{"formula": "amorphous InGaZnO4", "case": "Zn atom (neighbours O at 1.90, 1.96 and 1.98 Å; nearest metal Zn at 3.14 Å; 2.8 Å from the defect) at interstitial H (charge +1; as a hydroxyl; nearest metals Zn at 2.3 Å, Ga at 2.4 Å, Zn at 2.8 Å, In at 3.0 Å and Ga at 3.1 Å)", "xc": "HSE06 on r2SCAN geometries", "remark": "such values missed their lab check; a learned potential made the glass; the structure isn't a minimum in HSE06; includes a lasting rearrangement of the glass", "nuclear quadrupole coupling constant C_Q of ⁶⁷Zn [MHz]": 34.0, "electric field gradient asymmetry parameter": 0.66}